Calculated properties

We ran r²SCAN on orthorhombic CsRbHfO3 [Cmcm, No. 63] and found that its average volume per atom is 21 Å^3/atom.
We ran r²SCAN+rVV10 on C12H8CuN4S2 [C2/c] and found that its average volume per atom is 11 Å^3/atom.